Relaxed structures from a DFT study of these cases:
- an O vacancy with added F near the interface of amorphous ZrO2 on amorphous Al2O3
- an O vacancy near the interface of amorphous ZrO2 on amorphous Al2O3

They can include metastable forms and reference structures, such as a clean host or a free molecule. Learned potentials proposed many of the starting structures, and made any amorphous part.

A periodic cell (Al52FO157Zr40, charge +2, net moment 1 μB), relaxed in r2SCAN:
250
Lattice="11 0 0 0 11 0 0 0 23.5601" pbc="T T T"
O 0.723 4.499 0.143
Al 3.296 7.128 0.098
Zr 0.04 6.546 0.18
Zr 4.625 2.229 0.423
Zr 1.121 9.454 0.378
O 9.614 3.079 0.523
O 3.755 5.396 0.543
O 7.096 7.239 0.477
O 2.322 0.132 0.584
Zr 8.132 1.768 0.834
O 10.098 8.273 1.054
Zr 8.038 8.898 1.063
Zr 4.485 9.968 1.066
O 1.681 7.542 1.275
O 4.384 7.758 1.437
O 8.615 10.914 1.409
O 7.437 4.964 1.596
O 0.86 1.926 1.667
O 6.32 9.805 1.773
Zr 5.353 5.76 1.889
O 4.346 1.044 1.996
O 4.999 3.639 2.005
O 10.219 5.844 2.117
Zr 0.011 3.783 2.161
O 0.763 9.802 2.393
O 6.972 1.584 2.602
Zr 2.083 0.572 2.772
O 3.341 9.845 2.753
O 1.639 4.309 3.047
Zr 10.645 8.059 3.058
O 8.499 8.923 3.122
Zr 2.984 7.906 3.281
Zr 8.309 5.33 3.393
O 3.95 6.118 3.386
O 6.661 6.689 3.369
Zr 7.432 10.751 3.474
Zr 5.19 2.343 3.583
O 9.505 3.586 3.58
O 1.248 7.067 3.906
O 3.31 1.556 4.129
O 9.085 0.729 4.205
O 6.956 3.904 4.21
O 9.393 6.95 4.4
O 0.986 0.728 4.483
O 6.032 9.542 4.467
Zr 2.673 4.953 4.593
O 4.414 3.868 4.693
Zr 7.451 7.925 4.876
Zr 8.363 2.493 5.024
O 10.899 8.963 4.975
O 6.492 1.422 5.162
O 3.424 8.301 5.248
Zr 10.413 10.828 5.527
O 1.796 3.374 5.632
O 8.453 9.675 5.64
O 7.517 5.967 5.705
Zr 2.352 1.4 5.981
Zr 5.847 4.706 5.959
O 1.573 5.902 6.122
Zr 10.879 7.141 6.058
Zr 4.782 9.437 6.162
O 4.164 0.406 6.322
O 10.05 1.981 6.294
O 10.167 5.171 6.299
O 4.154 5.848 6.422
O 7.693 3.459 6.717
O 6.501 8.3 6.674
O 1.319 10.857 6.803
O 4.86 3.238 7.191
Zr 0.719 4.11 7.188
Zr 5.769 1.407 7.431
Zr 8.477 5.254 7.546
Zr 2.889 6.904 7.55
O 1.081 8.08 7.453
Zr 7.823 9.682 7.584
O 9.935 10.456 7.588
O 7.795 0.804 7.653
O 9.353 7.337 7.66
O 1.588 2.332 7.925
O 6.406 5.32 7.967
O 3.751 8.721 7.995
O 5.833 10.347 7.958
Zr 9.562 1.617 8.258
O 10.001 3.751 8.445
O 1.561 5.456 8.505
Zr 0.749 9.861 8.453
O 4.009 0.99 8.948
Zr 5.095 4.235 9.001
O 6.18 2.443 9.226
O 4.035 6.116 9.439
O 0.03 0.759 9.533
O 8.405 9.308 9.514
O 8.565 5.601 9.587
Zr 4.323 10.01 9.558
Zr 2.232 1.736 9.786
O 3.222 3.639 9.756
Zr 9.458 7.461 9.917
O 2.192 10.412 9.86
O 8.942 2.174 10.136
O 0.039 8.758 10.101
F 2.03 7.386 10.178
O 5.841 8.498 10.172
Zr 2.137 5.254 10.427
O 0.841 3.69 10.642
Zr 9.594 4.075 10.615
O 5.778 10.936 10.793
Zr 5.575 1.902 11.084
O 5.564 4.109 11.061
O 10.643 6.056 11.084
Zr 4.654 7.191 11.1
Zr 7.314 9.653 11.215
O 3.619 8.931 11.364
Zr 10.175 0.893 11.467
O 3.662 1.66 11.472
O 8.477 7.873 11.625
Zr 1.492 9.019 11.63
O 1.262 1.436 11.796
O 8.211 0.374 11.952
O 3.175 6.028 12.114
O 8.256 4.46 12.164
O 6.239 6.539 12.239
O 10.17 2.764 12.28
Al 6.539 4.783 12.302
O 10.919 10.129 12.337
Al 0.881 3.186 12.385
Al 2.721 1.244 12.932
O 6.447 2.159 12.915
Al 10.768 6.285 12.855
O 1.105 7.491 13.009
Al 7.591 7.366 13.148
O 0.684 4.802 13.223
O 6.96 9.104 13.182
O 2.103 10.464 13.39
Al 8.096 1.377 13.521
O 2.222 2.925 13.559
O 9.12 6.324 13.703
O 4.231 0.644 13.812
Al 2.721 6.626 13.778
O 9.798 0.773 13.872
O 6.62 4.626 14.07
Al 8.413 4.57 14.136
O 3.542 8.208 14.137
Al 0.297 10.71 14.081
Al 5.596 1.559 14.375
Al 3.571 10.024 14.435
O 8.631 2.846 14.476
O 4.356 5.877 14.593
O 7 0.502 14.708
Al 1.514 4.102 14.85
Al 6.838 9.736 14.838
O 6.771 7.308 14.918
O 0.845 1.22 15.075
Al 10.203 2.142 15.103
O 1.93 5.855 15.248
Al 4.902 7.541 15.167
Al 5.346 4.62 15.268
O 5.174 9.501 15.446
O 10.806 9.665 15.414
O 5.17 2.825 15.55
O 10.808 3.863 15.514
O 8.214 9.201 15.812
O 8.434 5.212 15.974
O 3.043 10.799 15.951
Al 8.184 7.358 16.087
Al 2.171 1.339 16.23
O 2.36 3.203 16.18
O 9.96 7.117 16.387
O 9.621 1.235 16.512
Al 9.318 10.428 16.543
Al 10.229 5.261 16.577
Al 0.055 8.483 16.702
O 4.312 7.339 16.832
O 5.802 4.905 17.029
Al 2.232 6.26 16.988
Al 4.333 10.294 17.171
Al 5.446 2.394 17.313
O 1.617 7.925 17.347
Al 7.545 4.613 17.395
O 5.271 0.727 17.462
O 7.202 2.838 17.5
O 0.666 5.524 17.562
Al 8.454 1.632 17.735
O 7.358 7.175 17.681
O 10.33 9.706 17.833
O 7.986 10.961 17.783
O 2.449 1.543 17.936
Al 2.483 3.377 17.974
Al 5.597 7.616 17.986
O 3.134 5.177 18.072
O 9.539 4.41 18.161
O 5.53 9.333 18.204
O 2.972 10.073 18.388
O 4.37 3.171 18.568
Al 4.832 4.981 18.601
Al 2.143 8.657 18.885
Al 6.872 10.234 18.895
O 1.099 3.549 19.137
O 7.752 5.085 19.144
O 9.097 2.032 19.3
Al 0.152 5.104 19.275
O 5.316 6.547 19.33
Al 2.677 0.503 19.449
Al 8.071 7.06 19.414
Al 10.692 10.385 19.436
O 9.788 6.837 19.645
O 7.709 8.875 19.698
O 0.854 0.636 19.758
Al 8.849 3.753 19.822
O 0.69 8.993 19.846
O 1.157 6.254 20.194
O 3.076 7.918 20.154
O 6.679 0.426 20.26
O 2.748 2.019 20.448
Al 0.994 2.305 20.403
O 5.42 4.411 20.394
Al 4.003 3.205 20.563
Al 0.038 7.565 20.626
O 9.45 10.794 20.59
Al 8.243 1.242 20.725
O 10.251 4.25 20.758
O 3.736 10.636 20.762
Al 2.73 6.319 21.02
O 7.838 3.022 21.068
O 7.277 6.931 21.085
Al 5.721 6.066 21.169
O 3.039 4.534 21.33
Al 5.266 0.276 21.448
Al 7.252 8.671 21.405
Al 3.966 8.88 21.388
O 5.066 2.219 21.598
O 5.671 9.355 21.667
Al 6.384 3.442 21.871
O 4.341 6.947 21.931
O 0.43 2.406 22.1
O 0.08 8.068 22.322
Al 9.51 10.62 22.348
O 8.42 0.988 22.5
Al 10.338 3.847 22.576
O 6.39 5.066 22.577
O 8.405 9.263 22.592
O 1.963 6.335 22.663
O 9.408 5.494 22.952
O 3.119 8.912 23.045
Al 2.494 4.536 23.11
O 0.054 10.957 23.082
O 5.094 0.328 23.228
O 2.75 2.761 23.421
Al 1.256 1.514 23.494
O 6.573 2.695 23.522
Al 7.743 5.685 23.536

A periodic cell (Al52FO157Zr40, charge +3), relaxed in r2SCAN:
250
Lattice="11 0 0 0 11 0 0 0 23.5601" pbc="T T T"
O 0.7 4.494 0.139
Al 3.272 7.126 0.098
Zr 0.015 6.542 0.164
Zr 4.606 2.226 0.417
Zr 1.097 9.451 0.378
O 9.598 3.079 0.524
O 3.728 5.397 0.548
O 7.067 7.227 0.508
O 2.303 0.128 0.588
Zr 8.114 1.777 0.826
O 10.081 8.274 1.046
Zr 8.023 8.889 1.06
Zr 4.458 9.971 1.065
O 1.657 7.541 1.28
O 4.364 7.763 1.434
O 8.584 10.915 1.425
O 7.43 4.952 1.582
O 0.847 1.923 1.67
O 6.303 9.811 1.772
Zr 5.345 5.762 1.872
O 4.337 1.044 1.992
O 4.99 3.639 1.999
O 10.199 5.846 2.111
Zr 0.001 3.781 2.156
O 0.744 9.803 2.395
O 6.966 1.594 2.606
Zr 2.067 0.569 2.774
O 3.325 9.847 2.755
O 1.626 4.315 3.048
Zr 10.631 8.053 3.049
O 8.492 8.916 3.115
Zr 2.975 7.903 3.272
Zr 8.304 5.325 3.37
O 3.942 6.116 3.378
O 6.656 6.681 3.37
Zr 7.439 10.758 3.459
Zr 5.185 2.345 3.579
O 9.496 3.585 3.578
O 1.236 7.07 3.915
O 3.311 1.546 4.138
O 9.078 0.733 4.209
O 6.947 3.911 4.215
O 9.383 6.942 4.4
O 0.979 0.737 4.485
O 6.043 9.544 4.464
Zr 2.663 4.958 4.59
O 4.404 3.867 4.692
Zr 7.452 7.913 4.871
Zr 8.356 2.499 5.026
O 10.879 8.96 4.971
O 6.48 1.427 5.17
O 3.427 8.306 5.228
Zr 10.409 10.841 5.53
O 1.791 3.376 5.632
O 8.457 9.666 5.636
O 7.503 5.97 5.722
Zr 2.342 1.405 5.988
Zr 5.835 4.709 5.967
O 1.566 5.901 6.127
Zr 10.87 7.137 6.062
Zr 4.779 9.423 6.165
O 4.158 0.401 6.315
O 10.043 1.981 6.295
O 10.158 5.171 6.303
O 4.149 5.856 6.418
O 7.684 3.455 6.722
O 6.498 8.298 6.667
O 1.314 10.857 6.797
O 4.853 3.237 7.196
Zr 0.712 4.111 7.189
Zr 5.776 1.409 7.422
O 1.081 8.081 7.45
Zr 8.47 5.254 7.554
Zr 2.881 6.894 7.563
Zr 7.822 9.678 7.587
O 9.934 10.457 7.585
O 7.795 0.8 7.657
O 9.349 7.339 7.659
O 1.576 2.332 7.925
O 5.831 10.347 7.942
O 6.399 5.308 7.981
O 3.758 8.714 7.99
Zr 9.559 1.618 8.265
O 9.994 3.749 8.445
O 1.563 5.447 8.512
Zr 0.745 9.862 8.452
O 3.989 0.988 8.883
Zr 5.088 4.22 9.016
O 6.166 2.424 9.235
O 4.035 6.104 9.441
O 0.029 0.761 9.537
O 8.412 9.312 9.512
O 8.569 5.606 9.591
Zr 4.327 10.008 9.552
Zr 2.223 1.739 9.785
O 3.218 3.631 9.781
O 2.199 10.416 9.848
Zr 9.464 7.463 9.918
O 8.939 2.176 10.144
O 0.046 8.76 10.098
F 2.038 7.386 10.17
O 5.85 8.501 10.162
Zr 2.132 5.257 10.439
O 0.837 3.689 10.637
Zr 9.599 4.079 10.621
O 5.799 10.945 10.746
Zr 5.619 1.901 11.122
O 5.582 4.096 11.073
O 10.656 6.059 11.083
Zr 4.668 7.19 11.09
Zr 7.32 9.656 11.214
O 3.698 1.603 11.449
O 3.63 8.932 11.352
Zr 10.177 0.898 11.477
O 8.488 7.88 11.624
Zr 1.504 9.025 11.622
O 1.281 1.441 11.789
O 8.208 0.383 11.959
O 3.197 6.032 12.113
O 8.27 4.46 12.167
O 6.251 6.543 12.235
O 10.185 2.767 12.287
Al 6.555 4.79 12.307
O 10.932 10.134 12.333
Al 0.896 3.188 12.383
Al 2.74 1.242 12.923
Al 10.78 6.291 12.856
O 6.459 2.156 12.954
O 1.121 7.497 13.004
Al 7.604 7.371 13.149
O 0.718 4.814 13.211
O 6.966 9.109 13.179
O 2.123 10.461 13.379
Al 8.107 1.373 13.543
O 2.25 2.929 13.542
O 9.133 6.33 13.7
O 4.233 0.659 13.848
Al 2.731 6.639 13.76
O 9.814 0.772 13.872
O 6.64 4.636 14.071
O 3.565 8.207 14.13
Al 0.314 10.704 14.077
Al 8.43 4.578 14.158
Al 5.612 1.555 14.419
Al 3.579 10.019 14.436
O 8.653 2.849 14.483
O 4.396 5.878 14.608
O 7.019 0.49 14.728
Al 1.553 4.108 14.838
Al 6.859 9.719 14.847
O 6.785 7.321 14.918
O 0.873 1.218 15.06
Al 10.23 2.141 15.103
O 1.99 5.858 15.238
Al 4.922 7.55 15.165
Al 5.401 4.63 15.304
O 10.825 9.658 15.407
O 10.849 3.858 15.489
O 5.185 9.501 15.45
O 5.203 2.845 15.565
O 8.235 9.186 15.822
O 8.446 5.222 15.977
O 3.036 10.771 15.966
Al 8.21 7.326 16.095
Al 2.193 1.34 16.217
O 2.393 3.197 16.169
O 9.992 7.092 16.396
O 9.653 1.23 16.512
Al 9.328 10.427 16.54
Al 10.252 5.213 16.602
Al 0.065 8.472 16.694
O 4.303 7.341 16.831
Al 2.323 6.291 16.976
O 5.842 4.9 17.06
Al 4.361 10.295 17.16
Al 5.494 2.429 17.326
O 1.638 7.936 17.347
O 5.256 0.758 17.406
O 7.243 2.855 17.524
Al 7.622 4.655 17.479
O 0.739 5.532 17.531
Al 8.499 1.653 17.744
O 7.359 7.155 17.677
O 10.337 9.695 17.823
O 8.005 10.977 17.789
O 2.467 1.547 17.932
Al 2.534 3.402 17.955
Al 5.609 7.617 17.989
O 9.596 4.389 18.123
O 3.191 5.183 18.067
O 5.554 9.345 18.187
O 2.996 10.075 18.407
O 4.386 3.162 18.588
Al 4.891 4.979 18.639
Al 2.129 8.658 18.895
Al 6.917 10.209 18.902
O 1.148 3.571 19.114
Al 0.125 5.101 19.233
O 7.636 5.103 19.227
O 9.118 2.049 19.318
Al 2.641 0.523 19.445
O 5.31 6.581 19.354
Al 8.027 6.961 19.448
Al 10.667 10.381 19.424
O 9.767 6.798 19.65
O 0.819 0.656 19.713
O 7.707 8.829 19.696
Al 8.817 3.811 19.784
O 0.674 8.997 19.849
O 1.139 6.253 20.169
O 3.056 7.922 20.164
O 6.685 0.419 20.252
Al 0.916 2.333 20.386
O 5.35 4.428 20.436
O 2.693 2.028 20.457
Al 3.964 3.212 20.574
Al 0.013 7.555 20.612
O 9.431 10.788 20.583
Al 8.241 1.269 20.72
O 10.27 4.203 20.735
O 3.699 10.656 20.755
Al 2.698 6.312 21.017
O 7.824 3.038 21.059
Al 5.705 6.075 21.187
O 7.264 6.937 21.159
O 2.985 4.528 21.34
Al 5.266 0.279 21.429
Al 7.239 8.677 21.397
Al 3.948 8.86 21.402
O 5.042 2.208 21.579
O 5.646 9.366 21.628
Al 6.361 3.446 21.853
O 4.315 6.952 21.944
O 0.406 2.387 22.104
O 0.048 8.062 22.311
Al 9.493 10.619 22.337
O 8.415 0.994 22.497
Al 10.317 3.835 22.562
O 6.353 5.057 22.596
O 8.372 9.277 22.6
O 1.935 6.341 22.663
O 9.389 5.485 22.932
O 3.098 8.917 23.048
Al 2.467 4.535 23.115
O 0.032 10.949 23.084
O 5.061 0.317 23.209
O 2.731 2.757 23.422
Al 1.238 1.51 23.493
O 6.55 2.68 23.506
Al 7.724 5.686 23.516

A periodic cell (Al52FO157Zr40, charge +1), relaxed in r2SCAN:
250
Lattice="11 0 0 0 11 0 0 0 23.5601" pbc="T T T"
O 0.691 4.496 0.134
Al 3.274 7.122 0.083
Zr 0.009 6.545 0.156
Zr 4.61 2.234 0.414
Zr 1.1 9.45 0.37
O 9.596 3.079 0.513
O 7.058 7.231 0.522
O 2.301 0.131 0.579
O 3.718 5.395 0.551
Zr 8.115 1.772 0.818
O 10.076 8.272 1.045
Zr 8.018 8.897 1.062
Zr 4.466 9.969 1.052
O 1.643 7.54 1.284
O 4.359 7.758 1.425
O 8.582 10.918 1.43
O 7.433 4.962 1.584
O 0.836 1.919 1.663
O 6.296 9.799 1.772
Zr 5.349 5.769 1.863
O 4.33 1.049 1.99
O 4.994 3.646 2.001
Zr 10.993 3.782 2.143
O 10.202 5.844 2.113
O 0.747 9.802 2.387
O 6.96 1.593 2.602
O 3.326 9.845 2.743
Zr 2.073 0.573 2.763
O 1.624 4.299 3.041
Zr 10.64 8.047 3.043
O 8.491 8.919 3.119
Zr 2.971 7.902 3.266
Zr 8.299 5.328 3.376
O 3.939 6.118 3.372
O 6.649 6.678 3.376
Zr 7.426 10.757 3.454
Zr 5.182 2.353 3.577
O 9.495 3.58 3.57
O 1.24 7.052 3.915
O 3.3 1.563 4.121
O 9.074 0.72 4.213
O 6.952 3.905 4.212
O 9.391 6.946 4.394
O 0.983 0.724 4.479
O 6.04 9.547 4.467
Zr 2.664 4.952 4.576
O 4.41 3.876 4.695
Zr 7.454 7.922 4.873
Zr 8.359 2.492 5.022
O 10.906 8.959 4.961
O 6.485 1.432 5.167
O 3.425 8.313 5.225
Zr 10.412 10.82 5.526
O 1.794 3.372 5.628
O 7.52 5.968 5.713
O 8.469 9.654 5.651
Zr 2.351 1.397 5.974
Zr 5.849 4.71 5.963
Zr 10.896 7.139 6.043
O 1.589 5.897 6.127
Zr 4.783 9.434 6.152
O 4.166 0.403 6.308
O 10.052 1.973 6.291
O 10.182 5.172 6.296
O 4.172 5.865 6.425
O 7.705 3.459 6.716
O 6.502 8.297 6.671
O 1.323 10.851 6.797
O 4.869 3.24 7.196
Zr 0.731 4.109 7.191
Zr 5.772 1.403 7.428
O 1.089 8.075 7.449
Zr 8.489 5.256 7.543
Zr 2.898 6.896 7.562
Zr 7.828 9.675 7.584
O 9.944 10.453 7.589
O 7.8 0.798 7.652
O 9.363 7.335 7.657
O 1.601 2.33 7.921
O 5.837 10.344 7.948
O 6.418 5.312 7.976
O 3.758 8.718 7.99
Zr 9.57 1.611 8.257
O 10.012 3.745 8.438
O 1.581 5.447 8.512
Zr 0.76 9.86 8.454
O 4.008 0.981 8.923
Zr 5.112 4.224 9.013
O 6.185 2.429 9.232
O 4.052 6.109 9.443
O 0.044 0.756 9.53
O 8.423 9.307 9.51
O 8.584 5.601 9.582
Zr 4.337 10.009 9.553
Zr 2.248 1.733 9.784
O 3.239 3.635 9.77
Zr 9.478 7.458 9.913
O 2.207 10.408 9.855
O 8.958 2.17 10.135
O 0.058 8.754 10.098
F 2.049 7.382 10.172
O 5.863 8.497 10.162
Zr 2.149 5.252 10.442
O 0.859 3.679 10.631
Zr 9.612 4.073 10.617
O 5.801 10.935 10.774
Zr 5.608 1.897 11.108
O 5.59 4.101 11.071
O 10.67 6.052 11.073
Zr 4.681 7.189 11.097
Zr 7.333 9.65 11.214
O 3.642 8.928 11.354
Zr 10.193 0.893 11.473
O 3.692 1.635 11.466
O 8.503 7.872 11.62
Zr 1.515 9.017 11.634
O 1.289 1.431 11.789
O 8.225 0.377 11.949
O 8.281 4.449 12.149
O 3.21 6.027 12.112
O 6.271 6.54 12.227
O 10.198 2.764 12.277
Al 6.571 4.784 12.305
O 10.941 10.128 12.334
Al 0.909 3.181 12.38
Al 10.797 6.279 12.85
Al 2.747 1.238 12.934
O 6.464 2.15 12.935
O 1.13 7.489 12.997
O 0.739 4.808 13.19
Al 7.622 7.362 13.152
O 6.993 9.104 13.176
O 2.129 10.458 13.38
Al 8.113 1.371 13.531
O 2.248 2.917 13.552
O 9.149 6.313 13.686
O 4.25 0.648 13.828
Al 2.767 6.614 13.782
O 9.823 0.773 13.86
O 6.655 4.638 14.065
O 3.568 8.204 14.127
Al 0.318 10.703 14.086
Al 8.44 4.573 14.174
Al 5.618 1.554 14.412
Al 3.594 10.018 14.439
O 8.651 2.839 14.474
O 4.407 5.884 14.597
O 7.026 0.488 14.71
Al 1.547 4.099 14.848
Al 6.864 9.719 14.844
O 6.803 7.319 14.909
O 0.869 1.209 15.072
Al 10.228 2.139 15.102
O 1.978 5.845 15.238
Al 4.929 7.549 15.172
Al 5.412 4.643 15.3
O 5.194 9.497 15.429
O 10.821 9.65 15.404
O 5.208 2.852 15.547
O 10.835 3.856 15.466
O 8.23 9.193 15.832
O 8.439 5.222 15.975
O 3.042 10.777 15.951
Al 8.205 7.328 16.11
Al 2.191 1.331 16.236
O 2.385 3.19 16.176
O 9.981 7.094 16.391
O 9.64 1.228 16.508
Al 10.244 5.199 16.614
Al 9.323 10.427 16.555
Al 0.063 8.463 16.693
O 4.33 7.354 16.833
Al 2.267 6.255 16.99
O 5.849 4.899 17.056
Al 4.339 10.31 17.177
Al 5.489 2.429 17.316
O 1.633 7.923 17.338
O 5.271 0.757 17.374
O 7.237 2.852 17.518
Al 7.639 4.655 17.502
O 0.72 5.502 17.533
O 7.35 7.165 17.681
Al 8.497 1.659 17.75
O 10.345 9.697 17.822
O 8.014 10.977 17.811
O 2.466 1.538 17.942
Al 2.522 3.384 17.97
Al 5.606 7.631 18.001
O 9.574 4.368 18.105
O 3.188 5.177 18.073
O 5.544 9.36 18.192
O 2.976 10.069 18.397
O 4.393 3.161 18.586
Al 4.896 4.98 18.637
Al 2.131 8.655 18.881
Al 6.905 10.216 18.909
O 1.145 3.541 19.136
Al 0.132 5.045 19.215
O 7.594 5.105 19.244
O 9.101 2.055 19.327
O 5.303 6.588 19.363
Al 10.678 10.372 19.43
Al 2.661 0.499 19.455
Al 7.995 6.939 19.461
O 0.834 0.629 19.745
O 9.729 6.833 19.654
O 7.659 8.822 19.71
Al 8.793 3.832 19.778
O 0.673 8.979 19.842
O 1.115 6.23 20.166
O 3.04 7.909 20.165
O 6.674 0.415 20.27
Al 0.967 2.305 20.391
O 2.722 1.994 20.477
O 5.323 4.428 20.452
Al 3.953 3.206 20.58
Al 10.997 7.541 20.596
O 9.424 10.778 20.573
Al 8.234 1.273 20.72
O 10.236 4.232 20.736
O 3.72 10.623 20.768
Al 2.677 6.301 21.007
O 7.817 3.041 21.07
Al 5.689 6.072 21.184
O 7.252 6.93 21.19
O 2.96 4.517 21.348
Al 5.25 0.271 21.446
Al 7.224 8.67 21.415
Al 3.941 8.868 21.389
O 5.039 2.213 21.6
O 5.642 9.35 21.698
Al 6.351 3.453 21.852
O 4.299 6.944 21.947
O 0.408 2.395 22.096
O 0.042 8.059 22.302
Al 9.494 10.611 22.323
O 8.422 0.99 22.494
Al 10.308 3.839 22.543
O 6.331 5.058 22.613
O 8.375 9.272 22.603
O 1.926 6.343 22.663
O 9.38 5.491 22.94
O 3.085 8.913 23.048
Al 2.459 4.534 23.114
O 0.031 10.946 23.076
O 5.08 0.333 23.228
O 2.726 2.76 23.437
Al 1.238 1.514 23.486
O 6.558 2.688 23.512
Al 7.713 5.697 23.509
